GGA-PBEsol gives cubic lithium oxide (#225) (uniaxial [110] strain of +2.4%) a strain energy per atom of 2.047 meV/atom and a uniaxial stress (+ tensile, − compressive) of 3.485 GPa. r2SCANh predicts that cubic Fr2MoAgI6 (#225) has a net magnetic moment μ of 0.30 μ_B/atom. HSE gives tetragonal LaPdZnGe2 (#119) (-1% biaxial strain parallel to (110)) a calculated bandgap of 0.00 eV. SCAN predicts that tetragonal Ru2CoPtNi2Al6 (#107) has a net magnetic moment μ of 0.06 μ_B/atom. HSE gives cubic Hf6AuSn (#200) a calculated bandgap of 0.00 eV. SG4 gives tetragonal LuGeS (#129) a V/N of 19.0 A^3/atom. r²SCAN predicts that filled β-cristobalite-type CsTaN2 has an E_form of -1.12 eV per atom. PET-OMat-S (machine-learned potential) gives orthorhombic LaYRhNi (#38) a V/N of 22.0 A^3/atom.